Computed values

| Compound | Space group | System | Functional | Remark | D(E) averaged from about 0.4 eV below to about 0.4 eV above EF [states/eV per atom] |
|---|---|---|---|---|---|
| tetragonal IrBaGe3 | I4mm, #107 | Pb-for-Ge substitution (4-fold site), 1-in-15 replacement | HSE06 | - | 0.325 |
| orthorhombic AgYMg4 | Pmma, #51 | Ca-for-Mg substitution (next to 2 Ag, 8 Mg and 2 Y), 1-in-16 replacement | PBEsol | - | 0.553 |
| Ba3Ag8 | Immm | - | r2SCAN+SOC | - | 0.364 |
| tetragonal Ga10PdSr2 | I4/mmm, #139 | - | PBEsol | doubtful | 0.269 |
| rhombohedral Pt6Sr2BP | R-3m, #166 | - | PBEsol | - | 0.353 |
| tetragonal CuPdV3 | I4mm, #107 | neutral Cu-on-Pd antisite, 25-atom simulation cell | r2SCAN+SOC | - | 0.852 |
| monoclinic NiMoB2 | P2_1/m, #11 | neutral interstitial C, 32-atom simulation cell | BEEF-vdW | - | 0.340 |
| Ca2MgPt4Ge3 | C222 | neutral Ca vacancy, 30-atom cell | r2SCAN+D3(BJ) | - | 0.453 |
| orthorhombic Al2Mo | Cmcm, #63 | neutral Al-on-Mo antisite, 36-atom simulation cell | LDA | - | 0.272 |
| tetragonal Ga2ZnCuLa | I-4m2, #119 | - | HSE06 | - | 0.333 |
| monoclinic NiPdHf2Si4 | Pm, #6 | - | vdW-DF-C09 | - | 0.482 |
| hexagonal Zn3Ag3Mg | P6_3/m, #176 | - | LDA | - | 0.261 |
| MgRh2Al | P4/mmm | neutral Rh-on-Mg antisite, 32-atom cell | PBEsol | - | 0.449 |
| tetragonal Al3NiCuPt3 | I4mm, #107 | - | vdW-DF-C09 | - | 0.449 |
| L12 Co3Ta | Pm-3m, #221 | Bi-for-Ta substitution, 1-in-8 replacement | r2SCAN+rVV10 | - | 0.842 |
| monoclinic BiAu4Pd4 | C2/m, #12 | - | PBEsol | - | 0.394 |
| monoclinic GaLa4Sb | C2/c, #15 | - | MVS | - | 0.965 |
| orthorhombic Ti3Ni4Ge2Sn2 | Immm, #71 | - | r²SCAN | - | 0.674 |
| Pt2Si | P31m | Nb substituting for Pt (4-fold site), 1 in 18 | MS-PBEl | - | 0.315 |
| Ti5In11 | P4mm | Zn substituting for In (site 6 of 7), 1 in 22 | LDA | - | 0.600 |
| trigonal Pt2SnSSe5 | P3m1, #156 | neutral Se vacancy defect (site 2 of 5), 36-atom simulation cell | rVV10 | - | 0.274 |
| monoclinic In11Sr3 | C2/m, #12 | K-for-Sr substitution (12-fold site), 1-in-6 replacement | HSE06 | - | 0.342 |
| MgSc2Sn | P4/mmm | neutral Mg vacancy, 32-atom cell | r²SCAN | - | 0.926 |
| hexagonal Hf4SeS | P-6m2, #187 | - | MVS | - | 0.411 |